Calculated properties

When a (10-10)-oriented film of Cu1 Sn1 (about 11 Å thick, with palladium in place of the outermost tin) is calculated with LDA (remark: doubtful), the DOS within ~0.2 eV of E_F is 0.380 states/eV per atom.
When Zr substituting for Ti (site 3 of 3) in Ti3PtSi4 [Pm] (1 in 12) is calculated with PBEsol, the DOS within ~0.4 eV of E_F is 0.601 states/eV per atom.
We ran PBEsol on Cr2VAs2I2 [C2/m] and found that its minimum atomic pair distance r_min is 2.442 Å.
When Al replacing Sn (Al(Sn)) (site 5 of 6) in triclinic Ge3 Si5 Sn6 [P1, triclinic] (on 1 of 12 sublattice sites) is calculated with r²SCAN+rVV10 (remark: doubtful: it includes the strain energy of another functional's geometry), the substitutional energy is 0.05 eV.
When a monoclinic Ge5 S1 Te4(0 1 0) slab [Cm, monoclinic] (film thickness 4.1 Å) is calculated with PBEsol, the computed VBM–CBM gap is 0.46 eV.
We ran PBEsol on Sn replacing Al (Sn(Al)) in monoclinic Al1 B1 Mo1 [C2/c, monoclinic] (on 1 of 10 sublattice sites) and found that its substitutional energy is 1.76 eV.
When the (101) surface of bct Sn [I4/mmm] (11.0 Å film) is calculated with rSCAN (remark: doubtful: it includes the strain energy of another functional's geometry), the surface energy σ is 0.31 J/m². In the lab, Sn (I41/amd) shows a mean surface energy of 0.68 J/m² (at the melting point).
We ran PBE on neutral Ni on the As site (Ni(As)) (site 3 of 4) in monoclinic As4 Co3 Ni3 P2 [Cm, monoclinic] (24-atom supercell, referenced to the pure elements) (remark: doubtful: it includes the strain energy of another functional's geometry) and found that its formation energy is 1.34 eV.
We ran PBEsol on a neutral In vacancy (V(In)) (site 1 of 2) in trigonal Ga1 In1 N2 [P3m1, trigonal] (32-atom supercell, +2.4% in-plane biaxial strain, (0001)-oriented in the ordered crystal's frame) (remark: doubtful: the moment doesn't fit the electron count, so bands are partly filled on this k-mesh) and found that its computed E_LUMO − E_HOMO is 0.000 eV.
When orthorhombic N2 Nb1 Ta1 [Pmc21, orthorhombic] is calculated with rev-vdW-DF2, the computed VBM–CBM gap is 0.00 eV.
We ran LDA on InGaAlN3 [Cm] and found that its CBM effective mass is 0.18 m₀.
We ran PBEsol on Rb replacing Ba (Rb(Ba)) (10-fold site) in orthorhombic As9 Ba7 Ga4 [Pmmn, orthorhombic] (on 1 of 14 sublattice sites) and found that its DOS within ~0.4 eV of E_F is 0.156 states/eV per atom.